Computed values

formula; space group; case; theory; remark; result
wurtzite GaN; -; complex of a Fe-for-Ga substitution and a F-for-N substitution, charge-state-specific ground-state geometry; HSE06 hybrid DFT; not checked against measurements; "transition level above the valence band top at a hydrostatic volume change of -1.5% (+2/+1) 1.070 eV; transition level above the valence band top at a hydrostatic volume change of +1.5% (+2/+1) 1.052 eV; transition level above the valence band top at -2% biaxial strain in the (001) plane (+2/+1) 1.005 eV; transition level above the valence band top at +2% biaxial strain in the (001) plane (+2/+1) 0.962 eV; transition level above the valence band top at -1% strain under uniaxial stress along [100] in the most favourable orientation (+2/+1) 1.012 eV; transition level above the valence band top at +1% strain under uniaxial stress along [100] in the most favourable orientation (+2/+1) 1.030 eV"
cubic O3Y2; -; complex of an O self-interstitial and an Al-for-Y substitution, charge-state-specific ground-state geometry; HSE06 hybrid DFT; not checked against measurements; "transition level above the valence band top at a hydrostatic volume change of -1.5% (+2/0) 0.989 eV; transition level above the valence band top at a hydrostatic volume change of +1.5% (+2/0) 1.042 eV; transition level above the valence band top at -2% biaxial strain in the (001) plane in the most favourable orientation (+2/0) 1.074 eV; transition level above the valence band top at -1% strain under uniaxial stress along [110] in the most favourable orientation (+2/0) 1.032 eV; transition level above the valence band top at +1% strain under uniaxial stress along [110] in the most favourable orientation (+2/0) 1.025 eV"
α-Al2O3; R-3c; complex of a Mg-for-Al substitution and a Mg-for-Al substitution, charge-state-specific ground-state geometry; HSE06 hybrid DFT; "the spin is unsure; the supercell may bias an open shell's anisotropy; not checked against measurements"; "transition level above the valence band top at a hydrostatic volume change of -1.5% (+1/0) 0.153 eV; transition level above the valence band top at a hydrostatic volume change of +1.5% (+1/0) 0.218 eV; transition level above the valence band top at -1% strain under uniaxial stress along [100] in the most favourable orientation (+1/0) 0.149 eV; transition level above the valence band top at +1% strain under uniaxial stress along [100] in the most favourable orientation (+1/0) 0.188 eV"
monoclinic O2Zr; -; complex of an O vacancy defect and a Sr-for-Zr substitution, charge-state-specific ground-state geometry; HSE06 hybrid DFT; "the supercell may bias an open shell's anisotropy; not checked against measurements"; "transition level above the valence band top at a hydrostatic volume change of -1.5% (-1/-2) 4.899 eV; transition level above the valence band top at a hydrostatic volume change of +1.5% (-1/-2) 4.838 eV; transition level above the valence band top at -2% biaxial strain in the (001) plane (-1/-2) 5.059 eV; transition level above the valence band top at +2% biaxial strain in the (001) plane (-1/-2) 4.730 eV; transition level above the valence band top at -1% strain under uniaxial stress along [100] (-1/-2) 4.904 eV; transition level above the valence band top at +1% strain under uniaxial stress along [100] (-1/-2) 4.823 eV"
diamond cubic Si; Fd-3m; Au on Si's site next to B on Si's site, in its lowest form at each charge; HSE06 hybrid DFT; "the spin is unsure; the pair may not be bound"; "transition level above the valence band top at a hydrostatic volume change of -1.5% (0/-1) 0.641 eV; transition level above the valence band top at a hydrostatic volume change of +1.5% (0/-1) 0.601 eV; transition level above the valence band top at +2% biaxial strain in the (001) plane in the most favourable orientation (0/-1) 0.578 eV; transition level above the valence band top at -1% strain under uniaxial stress along [110] in the most favourable orientation (0/-1) 0.632 eV; transition level above the valence band top at +1% strain under uniaxial stress along [110] in the most favourable orientation (0/-1) 0.635 eV"
wurtzite ZnO; P63mc; Ga on Zn's site next to N on O's site, in its lowest form at each charge; HSE06 hybrid DFT; not checked against measurements; "transition level above the valence band top at a hydrostatic volume change of -1.5% (+1/0) 0.570 eV; transition level above the valence band top at a hydrostatic volume change of +1.5% (+1/0) 0.641 eV; transition level above the valence band top at -2% biaxial strain in the (001) plane (+1/0) 0.447 eV; transition level above the valence band top at +2% biaxial strain in the (001) plane (+1/0) 0.763 eV; transition level above the valence band top at -1% strain under uniaxial stress along [100] in the most favourable orientation (+1/0) 0.565 eV; transition level above the valence band top at +1% strain under uniaxial stress along [100] in the most favourable orientation (+1/0) 0.612 eV"
baddeleyite-type HfO2; -; complex of a Li interstitial and a Ti-for-Hf substitution, charge-state-specific ground-state geometry; HSE06 hybrid DFT; "the supercell may bias an open shell's anisotropy; not checked against measurements"; "transition level above the valence band top at a hydrostatic volume change of -1.5% (0/-1) 4.962 eV; transition level above the valence band top at a hydrostatic volume change of +1.5% (0/-1) 4.817 eV; transition level above the valence band top at -2% biaxial strain in the (001) plane (0/-1) 5.088 eV; transition level above the valence band top at +2% biaxial strain in the (001) plane (0/-1) 4.730 eV; transition level above the valence band top at -1% strain under uniaxial stress along [100] (0/-1) 4.949 eV; transition level above the valence band top at +1% strain under uniaxial stress along [100] (0/-1) 4.816 eV"
zincblende AsGa; F-43m; Ga on the As site, charge-state-specific ground-state geometry; HSE06 hybrid DFT; -; "transition level above the valence band top at a hydrostatic volume change of -1.5% (-1/-2) 0.745 eV; transition level above the valence band top at a hydrostatic volume change of +1.5% (-1/-2) 0.726 eV; transition level above the valence band top at -2% biaxial strain in the (001) plane in the most favourable orientation (-1/-2) 0.736 eV; transition level above the valence band top at +2% biaxial strain in the (001) plane in the most favourable orientation (-1/-2) 0.637 eV; transition level above the valence band top at -1% strain under uniaxial stress along [110] in the most favourable orientation (-1/-2) 0.722 eV; transition level above the valence band top at +1% strain under uniaxial stress along [110] in the most favourable orientation (-1/-2) 0.717 eV"
4H-SiC; P63mc; C on Si's site next to Si on C's site, in its lowest form at each charge; HSE06 hybrid DFT; not checked against measurements; "transition level above the valence band top at a hydrostatic volume change of -1.5% (+1/0) 0.478 eV; transition level above the valence band top at a hydrostatic volume change of +1.5% (+1/0) 0.435 eV; transition level above the valence band top at -2% biaxial strain in the (001) plane (+1/0) 0.521 eV; transition level above the valence band top at +2% biaxial strain in the (001) plane (+1/0) 0.252 eV; transition level above the valence band top at -1% strain under uniaxial stress along [100] in the most favourable orientation (+1/0) 0.483 eV; transition level above the valence band top at +1% strain under uniaxial stress along [100] in the most favourable orientation (+1/0) 0.433 eV"